First-principles data

[DFT-PBEsol] OH-terminated α-cristobalite SiO2(101) with 4.9 single Si-OH groups per nm², band of the scissor of CH2 bonded to C and O (3 modes per cell) at the reacting site after the step O-H* + Hf(OEt)4 → O-Hf(OEt)3* + EtOH, supercell cross-section 1.6 nm² (remark: such values missed their lab check in r2SCAN+rVV10; the product may have lower forms): harmonic wavenumber (intensity-weighted mean) = 1439 cm-1
[HSE06 + one-dimensional multiphonon theory] monoclinic HfO2, Nb_Hf-In_Hf pair, spin magnetic moments of 1 and 2 μB in charge states -1 and -2, respectively, metastable in charge state -1 (remark: the pair isn't bound at some charges; such values missed their lab check badly, and real capture can be far faster): direct multiphonon capture cross-section at 300 K (electron capture at charge -1) = 2.6e-17 cm², direct multiphonon capture cross-section at 150 K (electron capture at charge -1) = 6.9e-18 cm², direct multiphonon capture cross-section at 450 K (electron capture at charge -1) = 4.4e-17 cm², direct multiphonon capture coefficient at 300 K (electron capture at charge -1) = 2.4e-10 cm³/s, activation energy of the capture cross-section near 300 K (electron capture at charge -1) = 0.04 eV